Calculated properties

[r²SCAN] Mg5PtV12O36 (magnesium platinum vanadium oxide) (space group P-1), (1-10) surface: surface energy γ = 0.81 J/m^2
[r²SCAN] Ni-Ir-Zn-Al compound Ni6IrZn3Al2 (space group P1), (-221) surface, spin-restricted: surface energy γ = 1.87 J/m^2
[r²SCAN] Zr2Ni5Rh (space group Amm2), (001) surface: surface energy γ = 2.31 J/m^2
[r²SCAN] Hf3 N1 Si3 Ta1 W1 (space group P-31m), (11-22) surface: surface energy γ = 2.28 J/m^2